DFT results

[r²SCAN on r²SCAN+rVV10 geometries] hydroxylated monoclinic ZrO2(001), with 7.5 bridging OH per nm², surface O atom (bonded to 2 Zr, and to Hf of the adsorbate; 0.7 Å below the adsorbate-free surface's top heavy atom) beside the adsorbed product of the step O-Hf(C5H5)(NMe2)2* + H2O → O-Hf(C5H5)(NMe2)(OH)* + HNMe2 (earlier: HfCp(NMe2)3 binds at O-H and loses NMe2 as HNMe2), coverage 0.93 per nm² (remark: the product may have lower forms): ground-state partial charge on O from Bader analysis = -1.30 e, atoms-in-molecules (AIM) charge on O with the core vacancy present and its charge counted = -0.80 e
[r²SCAN on r²SCAN+rVV10 geometries] hydroxylated hexagonal La2O3(0001), with 10.0 OH per nm², surface O atom (bonded to H and 3 La; donating an H bond to F; 0.2 Å below the adsorbate-free surface's top heavy atom) beside reacted ClF3 (split into ClF2 (on La) and F (on La)), coverage 0.83 per nm² (remark: one of several forms of this termination; the surface is metastable, as it has a lower form; other products may be lower; a little less sure, as it converged slowly): atoms-in-molecules (AIM) charge on O with the core vacancy present and its charge counted = -0.85 e
[r²SCAN on r²SCAN+rVV10 geometries] bare amorphous HfO2, O atom (in CH3O; bonded to C, and to Hf of the surface) of reacted MeOH (split into CH3O (on Hf) and H (on O)), coverage 0.84 per nm² (remark: one small patch, and a learned potential made the glass; other products may be lower): ground-state partial charge on O from Bader analysis = -1.21 e, atoms-in-molecules (AIM) charge on O with the core vacancy present and its charge counted = -0.70 e, adsorbate's uptake of Bader electrons in response to core ionisation (overstates the charge transfer) = 0.30
[r²SCAN] HfZrO₄ in Pc, #7, Y–vacancy defect pair (Y_Hf–V_O), ferroelectric orthorhombic phase with alternating (001) planes of Hf and Zr, q = -1, at the O site neighboring 2 Hf at 2.12–2.24 Å and 2 Zr at 2.15–2.26 Å (remark: the vacancy's electrons may be shared out unevenly): net Bader charge of one oxygen atom located 2.2 Å from the centre of the defect = -1.37 e, net Bader charge of one oxygen atom located 2.3 Å from the centre of the defect = -1.35 e, net Bader charge of one oxygen atom located 2.4 Å from the centre of the defect = -1.33 e, net Bader charge of one zirconium atom located 2.7 Å from the centre of the defect = 1.99 e, mean Bader charge on 2 O atoms at 2.7 Å from the defect centre = -1.34 e, net Bader charge of one hafnium atom located 2.8 Å from the centre of the defect = 2.42 e
[r²SCAN on r²SCAN+rVV10 geometries] hydroxyl-terminated α-Al₂O₃(0001) at a bridging OH coverage of 15.3 nm⁻², surface O atom (bonded to 2 Al, and to Al of the adsorbate; level with the adsorbate-free surface's top heavy atom) beside the adsorbed product of the step O-AlMe(OiPr)* + H2O → O-Al(OH)(OiPr)* + CH4 (earlier: AlMe2(OiPr) monomer binds at O-H and loses Me as CH4), adsorbed at a surface density of 0.73 × 10¹⁴ per cm² (remark: the product may have lower forms): ground-state partial charge on O from Bader analysis = -1.65 e, atoms-in-molecules (AIM) charge on O with the core vacancy present and its charge counted = -0.92 e
[r²SCAN on r²SCAN+rVV10 geometries] hydroxylated wurtzite ZnO(10-10), with 3.0 terminal OH, 3.0 bridging OH and 3.0 H2O per nm², O atom (in CHO2; bonded to C; accepting 2 H bonds from O) of reacted HCOOH (split into CHO2 (on Zn) and H (on O)), coverage 0.75 per nm² (remark: other products may be lower): ground-state partial charge on O from Bader analysis = -1.26 e, atoms-in-molecules (AIM) charge on O with the core vacancy present and its charge counted = -0.72 e, adsorbate's uptake of Bader electrons in response to core ionisation (overstates the charge transfer) = 0.22
[r²SCAN on r²SCAN+rVV10 geometries] hydroxyl-covered anatase TiO₂(001) with a terminal OH density of 4.7 × 10¹⁴ cm⁻², surface O atom (bonded to 2 H and Ti; donating an H bond to O; 0.4 Å above the adsorbate-free surface's top heavy atom) beside reacted MeSO3H (split into CH3O3S (on Ti) and H (on O)), adsorbed at a surface density of 0.78 × 10¹⁴ per cm² (remark: the real surface's full reconstruction is left out; other products may be lower): ground-state partial charge on O from Bader analysis = -1.31 e, atoms-in-molecules (AIM) charge on O with the core vacancy present and its charge counted = -0.87 e
[r²SCAN on r²SCAN+rVV10 geometries] (101) surface of α-cristobalite SiO₂ with a single-silanol density of 4.9 nm⁻², surface O atom (bonded to Si, and to Hf of the adsorbate; 0.3 Å below the adsorbate-free surface's top heavy atom) beside the adsorbed product of the step O-Hf(NEtMe)3* + H2S → O-Hf(NEtMe)2(SH)* + HNEtMe (earlier: Hf(NEtMe)4 binds at O-H and loses NEtMe as HNEtMe), adsorbed at a surface density of 0.61 × 10¹⁴ per cm² (remark: the product may have lower forms): ground-state partial charge on O from Bader analysis = -1.48 e, atoms-in-molecules (AIM) charge on O with the core vacancy present and its charge counted = -0.84 e
[r²SCAN] metal-insulator-metal stack (monoclinic HfO₂(001), Ti₃AlC(001) electrodes), O atom (bonded to 3 Hf at 2.01 to 2.12 Å; 2.9 Å from the defect's centre; 3.4 Å into the monoclinic HfO2(001) from the electrode's outer plane) at N on O's site (1.7 Å into the monoclinic HfO2(001) from the electrode's outer plane) in a stack (remark: one small model of the interface; atoms move off their sites; the stack's own moments are left out): Bader partial charge q of oxygen (ground state) = -1.34 e, electron gain on the core-hole atom in bands within about 1 eV of the Fermi level = 0.00
[r²SCAN] orthorhombic Hf0.5Zr0.5O2 between TiN(111) electrodes with 5.6 more O per nm², O atom (bonded to 1 Al at 1.78 Å, 1 Hf at 2.10 Å and 1 Zr at 2.22 Å; bonded to the added Al; 3.7 Å into the orthorhombic Hf0.5Zr0.5O2 from the electrode's outer plane that the polarization points away from) at Al on Zr's site (3.1 Å into the orthorhombic Hf0.5Zr0.5O2 from the electrode's outer plane that the polarization points away from) in a stack (remark: one small model of the interface; the oxide has a head-to-head domain wall): Bader partial charge q of oxygen (ground state) = -1.50 e, electron gain on the core-hole atom in bands within about 1 eV of the Fermi level = 0.00
[r²SCAN] β-Ga2O3 in C2/m, In on Ga's site next to Zn on Ga's site, charge -1, on the Ga site with 6 O at 1.94 to 2.07 Å, atom: O with 2 Ga at 1.84 to 2.01 Å, 1 In at 2.12 Å and 1 Zn at 2.21 Å, 2.1 Å from the defect: ground-state q_Bader(O) = -1.30 e, Δq_Bader(O) relative to the pristine bulk = 0.01 e
[r²SCAN on r²SCAN+rVV10 geometries] OH/H-terminated Ge(100)-(2×1) (one of each per dimer, all OH on the same side of the dimer row), surface O atom (bonded to H, and to Hf of the adsorbate; donating an H bond to Cl; level with the adsorbate-free surface's top heavy atom) beside reacted HfCl4 (split into Cl3HHfO (with OH from the slab, on O) and Cl (on Ge)), adsorbed at a surface density of 0.78 × 10¹⁴ per cm² (remark: other products may be lower): ground-state partial charge on O from Bader analysis = -1.27 e, atoms-in-molecules (AIM) charge on O with the core vacancy present and its charge counted = -0.83 e